Simulation summary

crystal, symmetry, case, theory, remark, result, experimental value
Pt2PdRuSi4, Pm, -, PET-OMat-S (machine-learned potential), -, bulk modulus K 176 GPa, -
hexagonal Zr3Si3N8, P-6, -, DFT (PBEsol), -, elastic constant C33 293.6 GPa; elastic constant C44 21.45 GPa; Poisson's ratio νH in the Hill approximation 0.388; longitudinal sound speed in the polycrystalline material 6.315 km s⁻¹; transverse elastic wave velocity in the polycrystal 2.698 km s⁻¹; Debye temperature (elastic) 381.2 K, -
tetragonal aluminum vanadate, I-4m2, +1% biaxial strain in the (100) plane, DFT (PBEsol), doubtful, direction-averaged hole mass mh (harmonic mean) 1.955 mₑ, -
trigonal AlInN2, P3m1, -, GW (G₀W₀@PBE), -, computed band gap 1.79 eV, "Al0.5In0.5N (alloy, wurtzite, P63mc): optical gap = 2.56 eV (film, sputtered on sapphire, degenerate n-type 10^20-10^21 cm-3, Burstein-Moss shifted)"
CaGa2, P63/mmc, at 1 GPa, PET-MAD-S 1.6 (machine-learned potential), -, cell volume per atom 20.8 A^3/atom, -
tetragonal VSnGe2, P-4m2, -, DFT (PBEsol), -, theoretical density 5.173 g/cm³; nearest-neighbor distance averaged over all atoms 2.485 Å; unit-cell edge length a 4.229 Å; c-axis length 5.653 Å; mean V-site bond distance (CN = 4) 2.420 Å, -
rhombohedral SnCd2Pb2S5, R3m, -, PET-OMAD-S (machine-learned potential), -, cell volume per atom 22.8 A^3/atom, -
orthorhombic Al5Cu2Ni, Pmm2, -, PET-OMat-S (machine-learned potential), -, bulk modulus K 107 GPa, -